Compound  Symmetry  System  Functional  Remark  Result
Mo2NbTi2  I4/mmm  (001) slab  the study of adsorption in HSE06 (starting from r2SCAN's structures)  -  HSE06 adsorption energy of O -2.373 eV
Nd2SiP  Cmcm  (111) slab  the study of adsorption in HSE06 (starting from r2SCAN's structures)  -  HSE06 adsorption energy of O -1.64 eV; HSE06 adsorption energy of S -2.24 eV; E_ads(O) − E_ads(S) (HSE06) 0.603 eV
AuY2Ge  Amm2  (111) slab  the study of adsorption in HSE06 (starting from r2SCAN's structures)  -  HSE06 adsorption energy of O -1.594 eV
ThHfN2  R-3m  (10-14) surface, slab: large  the study of adsorption in HSE06 (starting from r2SCAN's structures)  -  HSE06 adsorption energy of O -1.936 eV
Ni2ScGe  P63/mmc  (11-20) slab  the study of adsorption in HSE06 (starting from r2SCAN's structures)  -  HSE06 adsorption energy of O -1.682 eV
Ti8C4N3  C2/m  (001) slab  the study of adsorption in HSE06 (starting from r2SCAN's structures)  -  HSE06 adsorption energy of O -2.762 eV
Nb3W  Fm-3m  (110) surface  the study of adsorption in HSE06 (starting from r2SCAN's structures)  -  HSE06 adsorption energy of O -2.253 eV
CaSrGe  Pnma  (001) slab  the study of adsorption in HSE06 (starting from r2SCAN+rVV10's structures)  at this coverage  HSE06 adsorption energy of O -1.20 eV; E_ads(O) − E_ads(S) (HSE06) 1.11 eV